DFT results

| Compound | Space group | Case | Functional | Remark | Defect formation energy [eV] |
|---|---|---|---|---|---|
| Sc₂RhZn | Fm-3m, cubic | neutral antisite scandium on the zinc sublattice, 32-site supercell, all Δμ = 0 relative to the elemental phases | r2SCAN | - | 1.8 |
| CaIrCoSi₂ | I-4m2, tetragonal | neutral interstitial oxygen, 25-site supercell, all Δμ = 0 relative to the elemental phases | TM | doubtful: it includes the strain energy of another functional's geometry | -1.8 |
| TaPtSe₂Te₂ | P-3m1, trigonal | neutral selenium vacancy, 24-site supercell, all Δμ = 0 relative to the elemental phases | LAK | doubtful: it includes the strain energy of another functional's geometry | 1.3 |
| La₃Rh₂AgIn₃ | P31m, trigonal | neutral lanthanum vacancy, 27-site supercell, all Δμ = 0 relative to the elemental phases | PBEsol | - | 3.3 |
| HfPtGe | Pnma, orthorhombic | neutral germanium vacancy, 24-site supercell, all Δμ = 0 relative to the elemental phases | rSCAN | doubtful: it includes the strain energy of another functional's geometry | 2.1 |
| ordered Sc₀.₃₇₅In₀.₁₂₅Al₀.₅N | Pm, monoclinic | neutral aluminum vacancy (site 3 of 4), 48-site supercell, all Δμ = 0 relative to the elemental phases | r2SCAN | - | 9.0 |
| ordered Cs₁.₅Li₁.₅As | R-3m, rhombohedral | neutral lithium vacancy, 32-site supercell, all Δμ = 0 relative to the elemental phases | PBEsol | - | 1.8 |
| Sr₃YZn₄ | P4/mmm, tetragonal | neutral zinc vacancy (5-fold site), 32-site supercell, all Δμ = 0 relative to the elemental phases | HSE06 | doubtful: it includes the strain energy of another functional's geometry | 1.2 |
| ordered LaPd₂In₀.₅Al₁.₅ | C222, orthorhombic | neutral aluminum vacancy (5-fold site), 30-site supercell, all Δμ = 0 relative to the elemental phases | OFR2 | doubtful: it includes the strain energy of another functional's geometry | 2.1 |
| CuInGa4Se8 | P-42m | neutral Ga interstitial, 28-atom cell, from the pure elements | SevenNet-l3i5 (machine-learned potential) | - | 1.3 |
| MnMoP₂ | P6₃/mmc, hexagonal | neutral molybdenum vacancy, 32-site supercell, all Δμ = 0 relative to the elemental phases | HSE06 | doubtful: it includes the strain energy of another functional's geometry | 3.9 |
| Sr₄HfO₆ | R-3c, rhombohedral | neutral interstitial hydrogen, 44-site supercell, all Δμ = 0 relative to the elemental phases | r2SCAN | - | 2.5 |
| Ca₂Pt₇CuP₃ | I-4m2, tetragonal | neutral calcium vacancy, 26-site supercell, all Δμ = 0 relative to the elemental phases | PBEsol | - | 3.8 |
| Ni₇Al | Fm-3m, cubic | neutral nickel vacancy (next to 12 Ni), 32-atom supercell, Al-rich conditions | optPBE-vdW | doubtful: it includes the strain energy of another functional's geometry | 1.3 |
| Ba3Sn2BiO9 | P-3m1 | neutral Sn vacancy, 30-atom cell, from the pure elements | LDA | doubtful: it includes the strain energy of another functional's geometry | 9.6 |
| Mg3Cd2HgTe6 | Cm | neutral Cd vacancy (site 1 of 2), 36-atom cell, from the pure elements | HSE06 | doubtful: it includes the strain energy of another functional's geometry | 3.7 |